{"formula": "gaseous Zr(NHMe)(NMe2)3", "case": "name: tris(dimethylamido)(methylamido)zirconium", "xc": "G0W0@ωB97X-D3(BJ)//ωB97X-D3(BJ)", "remark": "not checked against measurements", "binding energy of occupied level 19, counted from the highest, with levels of like energy grouped [eV]": 25.9, "binding energy of occupied level 20, counted from the highest, with levels of like energy grouped [eV]": 26.7, "binding energy of occupied level 21, counted from the highest, with levels of like energy grouped [eV]": 35.6}
{"formula": "gaseous Ni(MeCp)2", "case": "name: bis(methylcyclopentadienyl)nickel", "xc": "G0W0@ωB97X-D3(BJ)//ωB97X-D3(BJ)", "remark": "not checked against measurements", "binding energy of occupied level 19, counted from the highest, with levels of like energy grouped [eV]": 13.5, "binding energy of occupied level 20, counted from the highest, with levels of like energy grouped [eV]": 14.3, "binding energy of occupied level 21, counted from the highest, with levels of like energy grouped [eV]": 14.4, "binding energy of occupied level 22, counted from the highest, with levels of like energy grouped [eV]": 14.5, "binding energy of occupied level 23, counted from the highest, with levels of like energy grouped [eV]": 16.5, "binding energy of occupied level 24, counted from the highest, with levels of like energy grouped [eV]": 16.6}
{"formula": "gaseous RhI4", "case": "name: rhodium tetraiodide", "xc": "G0W0@ωB97X-D3(BJ)//ωB97X-D3(BJ)", "remark": "not checked against measurements", "binding energy of occupied level 19, counted from the highest, with levels of like energy grouped [eV]": 12.4, "binding energy of occupied level 20, counted from the highest, with levels of like energy grouped [eV]": 12.6, "binding energy of occupied level 21, counted from the highest, with levels of like energy grouped [eV]": 12.6, "binding energy of occupied level 22, counted from the highest, with levels of like energy grouped [eV]": 12.9, "binding energy of occupied level 23, counted from the highest, with levels of like energy grouped [eV]": 21.0, "binding energy of occupied level 24, counted from the highest, with levels of like energy grouped [eV]": 21.2}
{"formula": "gaseous Ru(Me-amd)", "case": "name: (N,N'-dimethylacetamidinato)ruthenium", "xc": "G0W0@ωB97X-D3(BJ)//ωB97X-D3(BJ)", "remark": "not checked against measurements; a ground state's spin is unsure", "binding energy of occupied level 19, counted from the highest, with levels of like energy grouped [eV]": 15.2, "binding energy of occupied level 20, counted from the highest, with levels of like energy grouped [eV]": 15.6, "binding energy of occupied level 21, counted from the highest, with levels of like energy grouped [eV]": 15.8, "binding energy of occupied level 22, counted from the highest, with levels of like energy grouped [eV]": 16.8, "binding energy of occupied level 23, counted from the highest, with levels of like energy grouped [eV]": 20.7, "binding energy of occupied level 24, counted from the highest, with levels of like energy grouped [eV]": 22.5}